DFT results

Au3TeO3F3 (space group R3)
functional: CAM-B3LYP
theoretical bandgap energy: 3.01 eV

In<sub>3</sub>BN<sub>2</sub>Sb<sub>2</sub> (space group Pm, No. 6)
functional: BEEF-vdW
theoretical bandgap energy: 0.00 eV

RuIn<sub>3</sub> intermetallic (space group P4<sub>2</sub>/mnm, No. 136), -2.4% uniaxial strain along [100]
functional: HSE06
remark: doubtful: the k-points may have missed a band edge, or a crossing of bands
theoretical bandgap energy: 0.54 eV

Ta<sub>2</sub>Nb<sub>2</sub>VN<sub>5</sub> (tantalum niobium vanadium nitride) (space group P-6m2, No. 187), -3% biaxial strain in the (0001) plane
functional: GGA-PBEsol
theoretical bandgap energy: 0.00 eV

BaScCuSe<sub>3</sub> (barium scandium copper selenide) (space group Cmcm, No. 63), -1.5% uniaxial strain along [100]
functional: HSE06
theoretical bandgap energy: 1.41 eV

NiAg<sub>3</sub> intermetallic (space group I4/mmm, No. 139)
functional: revTPSS
theoretical bandgap energy: 0.00 eV

Pb4GaTaO8 (space group Cmmm), at 4 GPa
functional: OFR2
theoretical bandgap energy: 1.76 eV

double perovskite Ba<sub>2</sub>ZnMoO<sub>6</sub>
functional: LAK
theoretical bandgap energy: 2.81 eV

TiCoGe (titanium cobalt germanide) (space group P-62m, No. 189), +0.8% uniaxial strain along [0001]
functional: GGA-PBEsol
theoretical bandgap energy: 0.00 eV

Xe (space group R-3m, No. 166), at 4 GPa
functional: HSE06+D3
theoretical bandgap energy: 7.69 eV
experiment: Xe (solid) at ambient pressure: band gap = 9.3 eV (direct)

MgY2Pd3 (space group P4/mmm)
functional: HSE06
theoretical bandgap energy: 0.00 eV

In<sub>2</sub>HfSiO<sub>7</sub> (space group Cm, No. 8)
functional: HSE06
theoretical bandgap energy: 4.49 eV

Mn8Ge (space group I4/mmm), -0.8% biaxial strain in the (001) plane
functional: HSE06
theoretical bandgap energy: 0.00 eV

WAu<sub>5</sub> intermetallic (space group P-62m, No. 189), +2.4% biaxial strain in the (0001) plane, other dimensions held
functional: r²SCAN
theoretical bandgap energy: 0.00 eV

Li<sub>3</sub>CuCl<sub>6</sub> (lithium copper chloride) (space group R3, No. 146)
functional: r²SCAN
theoretical bandgap energy: 0.66 eV

ordered Mg<sub>0.2</sub>Cd<sub>0.4</sub>Zn<sub>0.4</sub>O (space group Cm, No. 8)
functional: LDA
theoretical bandgap energy: 0.39 eV